bare RuAl(110), surface Ru atom (bonded to 6 Al and 4 Ru, and to N of the adsorbate; 0.2 Å above the adsorbate-free surface's top heavy atom) beside intact adsorbed tBuNH2, coverage 1.00 per nm²; PBEsol ΔSCF on r2SCAN+rVV10 geometries (remark: its lab check passed, but had no case like this); Ru 3d5/2 chemical shift referenced to the substrate's own Ru 3d5/2 line: 0.19 eV